First-principles data

CdAs2O6 [#162] was studied in r2SCAN+rVV10, where its density-of-states mass of the electrons equals 0.29 mₑ, its density-of-states mass of the holes equals 7.30 mₑ, its electrons' least distance to the next band, among the states near their edge equals 2.86 eV, its electron mass in the lightest direction equals 0.28 mₑ, its electron mass in the heaviest direction equals 0.34 mₑ and its distance from the electrons' edge to the other spin's equals 0.00 eV.
Within a calculation of effective masses (r2SCAN on HSE06's structure, without spin-orbit coupling), Zn5SeS4 [#82] is found to have a density-of-states mass of the electrons of 0.18 mₑ, a density-of-states mass of the holes of 2.08 mₑ, a mean hole mass of 0.78 mₑ, an electrons' least distance to the next band, among the states near their edge of 2.87 eV, an electron mass in the lightest direction of 0.19 mₑ and an electron mass in the heaviest direction of 0.19 mₑ.
Within r2SCAN+rVV10, zinc-blende BeTe is found to have a density-of-states mass of the electrons of 1.02 mₑ, a density-of-states mass of the holes of 1.39 mₑ, an electrons' least distance to the next band, among the states near their edge of 0.66 eV, an electron mass in the lightest direction of 0.37 mₑ, an electron mass in the heaviest direction of 0.37 mₑ and a distance from the electrons' edge to the other spin's of 0.00 eV.
Within r2SCAN+rVV10, Ba2ZnGe2O7 [P-421m] is found to have a density-of-states mass of the electrons of 0.39 mₑ, a density-of-states mass of the holes of 3.98 mₑ, an electrons' least distance to the next band, among the states near their edge of 1.98 eV, an electron mass in the lightest direction of 0.38 mₑ, an electron mass in the heaviest direction of 0.44 mₑ and a distance from the electrons' edge to the other spin's of 0.00 eV.
In4SiS4 [#205] was studied in r2SCAN, where its density-of-states mass of the electrons equals 0.19 mₑ, its density-of-states mass of the holes equals 2.75 mₑ, its electrons' least distance to the next band, among the states near their edge equals 0.67 eV, its electron mass in the lightest direction equals 0.20 mₑ, its electron mass in the heaviest direction equals 0.20 mₑ and its distance from the electrons' edge to the other spin's equals 0.00 eV.
Within r2SCAN+rVV10, without spin-orbit coupling, at 300 K, CdMgSe2 [#33] is found to have a density-of-states mass of the electrons of 0.18 mₑ and a density-of-states mass of the holes of 2.59 mₑ.
Mg2SrBa3Si4O14 [#8] was studied in r2SCAN+rVV10, where its density-of-states mass of the electrons equals 0.47 mₑ, its density-of-states mass of the holes equals 10.40 mₑ, its electrons' least distance to the next band, among the states near their edge equals 1.00 eV, its electron mass in the lightest direction equals 0.46 mₑ, its electron mass in the heaviest direction equals 0.53 mₑ and its distance from the electrons' edge to the other spin's equals 0.00 eV.
ilmenite-type SnZnO3 was studied in r2SCAN+rVV10, where its density-of-states mass of the electrons equals 0.23 mₑ, its density-of-states mass of the holes equals 12.17 mₑ, its electrons' least distance to the next band, among the states near their edge equals 3.96 eV, its electron mass in the lightest direction equals 0.23 mₑ, its electron mass in the heaviest direction equals 0.24 mₑ and its distance from the electrons' edge to the other spin's equals 0.00 eV.
Within r2SCAN, olivine-type Mg2SiS4 [Pnma] is found to have a density-of-states mass of the electrons of 0.54 mₑ, a density-of-states mass of the holes of 1.12 mₑ, an electrons' least distance to the next band, among the states near their edge of 0.56 eV, an electron mass in the lightest direction of 0.34 mₑ, an electron mass in the heaviest direction of 1.26 mₑ and a distance from the electrons' edge to the other spin's of 0.00 eV.
Within r2SCAN, ZnMg4O5 [#87] is found to have a density-of-states mass of the electrons of 0.35 mₑ, a density-of-states mass of the holes of 9.68 mₑ, an electron mass in the lightest direction of 0.36 mₑ, an electron mass in the heaviest direction of 0.36 mₑ, a distance from the electrons' edge to the other spin's of 0.00 eV and a holes' least distance to the next band, among the states near their edge of 0.40 eV.
TaLi5O5 [#12] was studied in r2SCAN, without spin-orbit coupling, at 300 K, where its density-of-states mass of the electrons equals 2.11 mₑ and its density-of-states mass of the holes equals 6.50 mₑ.
GaCsS2-mC16 was studied in r2SCAN+rVV10, where its density-of-states mass of the electrons equals 2.20 mₑ, its density-of-states mass of the holes equals 4.57 mₑ, its electrons' least distance to the next band, among the states near their edge equals 0.21 eV, its electron mass in the lightest direction equals 0.45 mₑ, its electron mass in the heaviest direction equals 6.54 mₑ and its distance from the electrons' edge to the other spin's equals 0.00 eV.
Within r2SCAN, Ga2CuAgO4 [#187] is found to have a density-of-states mass of the electrons of 0.49 mₑ, a density-of-states mass of the holes of 10.18 mₑ, an electrons' least distance to the next band, among the states near their edge of 1.65 eV, an electron mass in the lightest direction of 0.37 mₑ, an electron mass in the heaviest direction of 0.58 mₑ and a distance from the electrons' edge to the other spin's of 0.00 eV.
SnB2O3F2 [#157] was studied in r2SCAN+rVV10, where its density-of-states mass of the electrons equals 2.44 mₑ, its density-of-states mass of the holes equals 2.86 mₑ, its electrons' least distance to the next band, among the states near their edge equals 1.16 eV, its electron mass in the lightest direction equals 1.06 mₑ, its electron mass in the heaviest direction equals 1.28 mₑ and its distance from the electrons' edge to the other spin's equals 0.00 eV.
ZnSrSe2 [#115] was studied in r2SCAN+rVV10, without spin-orbit coupling, at 300 K, where its density-of-states mass of the electrons equals 0.21 mₑ and its density-of-states mass of the holes equals 2.69 mₑ.
Mg2Si5N8 [#9] was studied in r2SCAN, where its density-of-states mass of the electrons equals 0.43 mₑ, its density-of-states mass of the holes equals 5.09 mₑ, its electrons' least distance to the next band, among the states near their edge equals 1.06 eV, its electron mass in the lightest direction equals 0.43 mₑ, its electron mass in the heaviest direction equals 0.48 mₑ and its distance from the electrons' edge to the other spin's equals 0.00 eV.
Within r2SCAN, HgMg4S5 [#82] is found to have a density-of-states mass of the electrons of 0.32 mₑ, a density-of-states mass of the holes of 5.31 mₑ, an electrons' least distance to the next band, among the states near their edge of 2.50 eV, an electron mass in the lightest direction of 0.33 mₑ, an electron mass in the heaviest direction of 0.34 mₑ and a distance from the electrons' edge to the other spin's of 0.00 eV.
AlCuTeS [#9] was studied in r2SCAN+rVV10, where its density-of-states mass of the electrons equals 1.05 mₑ, its density-of-states mass of the holes equals 0.75 mₑ, its electrons' least distance to the next band, among the states near their edge equals 0.00 eV, its electron mass in the lightest direction equals 0.42 mₑ, its electron mass in the heaviest direction equals 0.50 mₑ and its distance from the electrons' edge to the other spin's equals 0.00 eV.
Within r2SCAN, chekhovichite (Bi2Te4O11) is found to have a density-of-states mass of the electrons of 2.41 mₑ, a density-of-states mass of the holes of 5.57 mₑ, an electrons' least distance to the next band, among the states near their edge of 0.00 eV, an electron mass in the lightest direction of 0.81 mₑ, an electron mass in the heaviest direction of 5.76 mₑ and a distance from the electrons' edge to the other spin's of 0.00 eV.
tetragonal LaVO4 [I41/amd] was studied in r2SCAN+rVV10, where its density-of-states mass of the electrons equals 1.24 mₑ, its density-of-states mass of the holes equals 8.04 mₑ, its electrons' least distance to the next band, among the states near their edge equals 0.65 eV, its electron mass in the lightest direction equals 1.13 mₑ, its electron mass in the heaviest direction equals 1.37 mₑ and its distance from the electrons' edge to the other spin's equals 0.00 eV.
Li3PaS4 [P2/c] was studied in r2SCAN+rVV10, where its density-of-states mass of the electrons equals 18.10 mₑ, its density-of-states mass of the holes equals 3.53 mₑ, its electrons' least distance to the next band, among the states near their edge equals 0.00 eV, its electron mass in the lightest direction equals 10.54 mₑ, its distance from the electrons' edge to the other spin's equals 0.00 eV and its electrons' distance to the next band at their edge equals 0.09 eV.
Within r2SCAN+rVV10, AlGa3O6 [#148] is found to have a density-of-states mass of the electrons of 0.29 mₑ, a density-of-states mass of the holes of 13.49 mₑ, an electrons' least distance to the next band, among the states near their edge of 2.75 eV, an electron mass in the lightest direction of 0.29 mₑ, an electron mass in the heaviest direction of 0.31 mₑ and a distance from the electrons' edge to the other spin's of 0.00 eV.
Ga2Ca2O5 [#46] was studied in r2SCAN+rVV10, where its density-of-states mass of the electrons equals 0.34 mₑ, its density-of-states mass of the holes equals 3.32 mₑ, its electrons' least distance to the next band, among the states near their edge equals 2.44 eV, its electron mass in the lightest direction equals 0.32 mₑ, its electron mass in the heaviest direction equals 0.36 mₑ and its distance from the electrons' edge to the other spin's equals 0.00 eV.
Within a calculation of effective masses (r2SCAN on HSE06's structure, without spin-orbit coupling), Ga2GeO5 [#63] is found to have a density-of-states mass of the electrons of 0.28 mₑ, a density-of-states mass of the holes of 4.30 mₑ, a mean hole mass of 1.60 mₑ, an electrons' least distance to the next band, among the states near their edge of 2.17 eV, an electron mass in the lightest direction of 0.28 mₑ and an electron mass in the heaviest direction of 0.30 mₑ.
Within r2SCAN, TlScS2 [R-3m] is found to have a density-of-states mass of the electrons of 1.75 mₑ, a density-of-states mass of the holes of 0.47 mₑ, an electrons' least distance to the next band, among the states near their edge of 0.29 eV, an electron mass in the lightest direction of 0.79 mₑ, an electron mass in the heaviest direction of 0.86 mₑ and a distance from the electrons' edge to the other spin's of 0.00 eV.
chalcopyrite SnBeAs2 was studied in r2SCAN, where its density-of-states mass of the electrons equals 0.64 mₑ, its density-of-states mass of the holes equals 0.75 mₑ, its mean hole mass in r2SCAN equals 0.32 mₑ, its electrons' least distance to the next band, among the states near their edge equals 0.11 eV, its electron mass in the lightest direction equals 0.23 mₑ and its electron mass in the heaviest direction equals 1.34 mₑ.
YCuTe2 [P2/m] was studied in r2SCAN+rVV10, where its density-of-states mass of the electrons equals 0.30 mₑ, its density-of-states mass of the holes equals 0.79 mₑ, its electrons' least distance to the next band, among the states near their edge equals 0.58 eV, its electron mass in the lightest direction equals 0.21 mₑ, its electron mass in the heaviest direction equals 0.47 mₑ and its distance from the electrons' edge to the other spin's equals 0.00 eV.
ScBiS3 [#161] was studied in r2SCAN+rVV10, where its density-of-states mass of the electrons equals 4.43 mₑ, its density-of-states mass of the holes equals 3.70 mₑ, its electrons' least distance to the next band, among the states near their edge equals 0.00 eV, its electron mass in the lightest direction equals 0.56 mₑ, its electron mass in the heaviest direction equals 1.65 mₑ and its distance from the electrons' edge to the other spin's equals 0.00 eV.
Within r2SCAN, Bi2Ge2Se5 [#164] is found to have a density-of-states mass of the electrons of 0.19 mₑ, a density-of-states mass of the holes of 0.16 mₑ, a mean hole mass in r2SCAN of 0.16 mₑ, an electrons' least distance to the next band, among the states near their edge of 0.55 eV, an electron mass in the lightest direction of 0.15 mₑ and an electron mass in the heaviest direction of 0.45 mₑ.
Tl2Ge2Se5 [#15] was studied in r2SCAN+rVV10, without spin-orbit coupling, at 300 K, where its density-of-states mass of the electrons equals 2.57 mₑ and its density-of-states mass of the holes equals 1.90 mₑ.
In2MgGeN4 [#31] was studied in r2SCAN, where its density-of-states mass of the electrons equals 0.15 mₑ, its density-of-states mass of the holes equals 2.13 mₑ, its electrons' least distance to the next band, among the states near their edge equals 2.67 eV, its electron mass in the lightest direction equals 0.16 mₑ, its electron mass in the heaviest direction equals 0.16 mₑ and its distance from the electrons' edge to the other spin's equals 0.00 eV.
zinc-blende BeSe [#216] was studied in r2SCAN+rVV10, where its density-of-states mass of the electrons equals 0.81 mₑ, its density-of-states mass of the holes equals 1.88 mₑ, its electrons' least distance to the next band, among the states near their edge equals 1.57 eV, its electron mass in the lightest direction equals 0.35 mₑ, its electron mass in the heaviest direction equals 0.35 mₑ and its distance from the electrons' edge to the other spin's equals 0.00 eV.